Task: estimate the rev-vdW-DF2 result for Ni(CH2CHCH2)(ads) on (Al,Ni)-terminated NiAl(110) with preadsorbed Al (12.8 nm⁻²) (0.94 nm² cell).
Answer: minimum adsorbate–surface Ni–Al distance 2.49 Å, minimum adsorbate–surface C–Al distance 2.04 Å, intra-adsorbate Ni–C bond length 2.23 Å, maximum C-H bond length within the adsorbate 1.10 Å and longest C–C bond in the adsorbed species 1.45 Å

Task: estimate the r2SCAN ΔSCF result for the metal atom (of those within 4 Å) whose 1s level changes most at an O vacancy (charge +2) in amorphous InGaZnO4 (cooled at 3 K/ps) (remark: not checked against measurements; a learned potential made the glass; some sites include a lasting rearrangement of the glass).
Answer: 1σ spread of the In 3d core-level binding-energy shift over 11 sites where that atom is In 0.27 eV and 1σ spread of the Zn 2p core-level binding-energy shift over 11 sites where that atom is Zn 0.28 eV

Q: What does DD-PBE0 on HSE06 geometries give for a Cu(In) center in cubic diindium trioxide (charge -1, spin 1/2, on the In site with 6 O at a mean 2.19 Å, about C2 symmetry, nucleus: In with 6 O at 2.15 to 2.23 Å, 3.29 Å from the atom with the most spin, mean of 2 alike)?
A: The CQ(¹¹⁵In) is 96.4 MHz and the local spin population from Voronoi analysis is -0.001 electrons.

Task: estimate the DFT (PBEsol) result for the band of the symmetric C-H stretch of CH2 bonded to C and Si (one mode per cell) at the reacting site after the step O-H* + Si(nPr)(OMe)3 → O-Si(nPr)(OMe)2* + MeOH on amorphous SiO2 with 4.1 OH/nm² (1.5 nm² cell) (remark: one small patch, and a learned potential made the glass; the product may have lower forms).
Answer: bond length averaged over the stretching bonds 1.109 Å